Simulation summary

| Crystal | Symmetry | System | Theory | Theoretical occupied-unoccupied gap [eV] |
|---|---|---|---|---|
| WMo3SSe7 | Pm, monoclinic | V_Mo^× (site 3 of 3), 24-atom supercell | r²SCAN+rVV10 | 0.000 |